Within r²SCAN, La2CoPtC [P4/mmm] is found to have a field gradient Vzz (La) of -28.3 ×10²¹ V/m², a field gradient's asymmetry (La) of 0.33, a quadrupole coupling size (La) of 141 MHz, a highest NQR line (La) of 29.8 MHz, a field gradient Vzz (Co) of -8.42 ×10²¹ V/m² and a field gradient's asymmetry (Co) of 0.07.
Within r2SCAN+U, CsMo2O2(PO4)(P2O7) [No. 4] is found to have an electrons per atom (filled shells, O 2p) of 4.9 and a band centre from the valence band top (filled shells, O 2p) of -4.13 eV.
Within r²SCAN, Ce2MgNi2 [P4/mbm] (remark: metallic, and in good metals electrons carry most of the heat) is found to have a bulk over shear modulus of 2.53, a longitudinal sound speed of 3.88 km/s, a transverse sound speed of 1.97 km/s, a mean sound speed of 2.21 km/s, a Debye temperature of 241 K and a minimum lattice thermal conductivity of 0.58 W/(m K).
Within r²SCAN, K2UHfN4 [No. 10] is found to have a mean Bader charge (K) of 0.78 e, a mean Bader charge (U) of 2.49 e, a mean Bader charge (Hf) of 2.40 e and a mean Bader charge (N) of -1.61 e.
HoNi2Si2 [No. 139] was studied in r²SCAN, where its colour CIELAB (L*) equals 70, its colour CIELAB (a*) equals 8, its colour CIELAB (b*) equals 4 and its colour CIELAB (C*) equals 9.
Within r²SCAN, Ti3Mn2Ag [No. 123] is found to have a colour CIELAB (L*) of 81, a colour CIELAB (a*) of -3, a colour CIELAB (b*) of 0.00 and a colour CIELAB (C*) of 3.
Bi12VO20 [I23] was studied in r2SCAN+U, where its states at the Fermi level equals 0.22 per eV per atom.
Within r²SCAN, CoTeS2 [No. 166] (remark: elastically unstable) is found to have an elastic constant (C11) of 130 GPa, an elastic constant (C12) of 97.9 GPa, an elastic constant (C13) of 41.3 GPa, an elastic constant (C33) of 234 GPa, an elastic constant (C44) of -1.6 GPa and an elastic constant (C14) of 5.9 GPa.
Within r²SCAN, YMg2Au [No. 63] is found to have an absorption of a small sphere in water (400 to 700 nm) of 23 μm²/μm³ and an absorption of a small sphere in water (700 to 1350 nm) of 4.8 μm²/μm³.
Within r2SCAN+rVV10, Na2BiGaBr6 [No. 146] is found to have an electron density of states mass of 3.8 m_e, an effective density of conduction states at 300 K of 1.8e+20 per cm³, a distance to the next conduction band of 0.00 eV, a hole mass of 0.62 m_e, a hole density of states mass of 0.59 m_e and an effective density of valence states at 300 K of 1.1e+19 per cm³.
Within r²SCAN, Ca5Zn3 [No. 123] is found to have a permittivity at 633 nm (ε1) of -10 and a permittivity at 633 nm (ε2) of 5.3.
InGaO2 [R-3m] was studied in r²SCAN, where its sunlight absorbed by an opaque piece equals 64 %, its daylight through a 10 nm film equals 32 %, its width of hyperbolic range equals 0.00 eV and its mean interband ε2 from 800 to 2500 nm equals 7.4.
TlV5Se8 [No. 8] was studied in r²SCAN, where its shear modulus equals 31.5 GPa, its Young's modulus equals 79.5 GPa, its Poisson ratio equals 0.26, its density equals 6.08 g/cm³, its hydrostatic bulk modulus equals 55.3 GPa and its universal anisotropy index equals 0.42.
TlPdI2Br6 [No. 1] was studied in HSE, where its computed band gap equals 0.93 eV.
Within r²SCAN, BiSiF7 [No. 4] is found to have a nearest neighbours (Si–F) of 1.67 Å and a nearest neighbours (Bi–F) of 2.23 Å.
Within r²SCAN, CaCu2F9 [No. 150] is found to have an energy above hull of 77 meV/atom, a cohesive energy of 3.58 eV/atom and a density of 3.74 g/cm³.
Within r2SCAN+rVV10, Ca5BiP2 [No. 140] is found to have a shear modulus of 34.1 GPa, a Young's modulus of 81.3 GPa, a Poisson ratio of 0.19, a density of 3.61 g/cm³, a hydrostatic bulk modulus of 43.8 GPa and a universal anisotropy index of 0.09.
V6NiAu [Pm-3] was studied in r²SCAN, where its states at Fermi level with spin-orbit coupling equals 0.99 per eV per atom.
Rb2Bi2O5 [No. 1] was studied in r²SCAN, where its volume equals 20.8 Å³ per atom.
Within r²SCAN, CaLa2Au [Cmcm] is found to have an elastic constant (C11) of 42.7 GPa, an elastic constant (C12) of 17.1 GPa, an elastic constant (C13) of 36.8 GPa, an elastic constant (C22) of 42.8 GPa, an elastic constant (C23) of 21.4 GPa and an elastic constant (C33) of 51.0 GPa.
Zn2(O2)F4 [No. 12] was studied in r2SCAN+rVV10 shifted to the HSE06 gap, where its onset of direct absorption at 1 per μm equals 4.86 eV, its computed onset above band gap equals 0.15 eV, its onset of direct absorption at 10 per μm equals 5.15 eV, its direct absorption at 589 nm equals 0.00 per μm and its efficiency of an ideal solar cell 0.5 μm thick by direct absorption equals 0.0 %.
Within r2SCAN+U, CoMnCrO4 [No. 91] is found to have a quadrupole coupling size (Mn) of 41.9 MHz, a highest NQR line (Mn) of 12.2 MHz, a field gradient Vzz (Cr) of 2.77 ×10²¹ V/m², a field gradient's asymmetry (Cr) of 0.74, a quadrupole coupling size (Cr) of 10.1 MHz and a highest NQR line (Cr) of 5.47 MHz.
Within r2SCAN+U, BaTi8O16 [No. 2] is found to have an electron mass (along a) of 4.2 m_e, an electron mass (at 7° from the normal to the ac plane) of 15 m_e and an electron mass (at 9° from the normal to the ab plane) of 40 m_e.
Within r²SCAN, Ca3BiO3Cl3 [No. 62] is found to have an elastic constant (C11) of 98.8 GPa, an elastic constant (C12) of 44.2 GPa, an elastic constant (C13) of 14.1 GPa, an elastic constant (C22) of 105 GPa, an elastic constant (C23) of 30.8 GPa and an elastic constant (C33) of 48.7 GPa.
ScMo5 [No. 12] was studied in r²SCAN, where its states at the Fermi level per eV per atom of its element (Sc 3d) equals 0.57 and its states at the Fermi level per eV per atom of its element (Mo 4d) equals 0.51.
Within r²SCAN, Nd2Cu2O2SeS [No. 99] (remark: 4f levels left out) is found to have an energy above hull of 9 meV/atom and a density of 6.85 g/cm³.
Within r2SCAN+rVV10, Cs2SbHCl6 [No. 8] is found to have a volume of 29.3 Å³ per atom.
Within HSE, MnFeBr4 [No. 12] is found to have a sizes of the largest moments within atomic spheres (Mn) of 4.56 μB and a sizes of the largest moments within atomic spheres (Fe) of 3.65 μB.
Sc3Ir2Pt [No. 123] was studied in r²SCAN, where its reflectance (450 nm) equals 30 %, its reflectance (550 nm) equals 51 %, its reflectance (633 nm) equals 64 % and its reflectance (650 nm) equals 66 %.
Within r2SCAN+rVV10, Sr2MnAlTe5 [No. 36] is found to have an electrons per atom (filled shells, Mn 3d) of 5.4, a band centre from the Fermi level (filled shells, Mn 3d) of -3.29 eV, an electrons per atom (filled shells, Al 3p) of 1.9, an electrons per atom (filled shells, Te 5s) of 1.8, a band centre from the Fermi level (filled shells, Te 5s) of -10.67 eV and an electrons per atom (filled shells, Te 5p) of 4.9.
Within r2SCAN+SOC, K2NiP2 [Cmcm] is found to have a valence spin splitting of 0.00 meV, a valence spin splitting coefficient α of 0.00 eV Å, a conduction spin splitting of 0.00 meV and a conduction spin splitting coefficient α of 0.00 eV Å.
Within r²SCAN, Ba5Al5Si [No. 187] is found to have an elastic constant (C11) of 56.8 GPa, an elastic constant (C12) of 15.7 GPa, an elastic constant (C13) of 22.4 GPa, an elastic constant (C33) of 61.9 GPa and an elastic constant (C44) of 17.6 GPa.